Computed values

With r²SCAN, we obtain for Sc3CoGa3Sn2 [P-62m] a mean net atomic charge of Sc from Bader analysis of 1.48 e, a mean net atomic charge of Co from Bader analysis of -0.96 e, a mean net atomic charge of Ga from Bader analysis of -0.25 e and a mean net atomic charge of Sn from Bader analysis of -1.36 e. Calculations on LaPuNI2Br [C2/m] with r²SCAN+rVV10 yield a mean net atomic charge of La from Bader analysis of 1.90 e, a mean net atomic charge of Pu from Bader analysis of 1.75 e, a mean net atomic charge of N from Bader analysis of -1.69 e, a mean net atomic charge of I from Bader analysis of -0.63 e and a mean net atomic charge of Br from Bader analysis of -0.69 e. Calculations on Y3Rh7Si4 [C2/m] with r²SCAN yield a mean net atomic charge of Y from Bader analysis of 1.75 e, a mean net atomic charge of Rh from Bader analysis of -0.94 e and a mean net atomic charge of Si from Bader analysis of 0.32 e. With r²SCAN, we obtain for IrAl5 [I4/mcm] a mean net atomic charge of Ir from Bader analysis of -5.74 e and a mean net atomic charge of Al from Bader analysis of 1.15 e.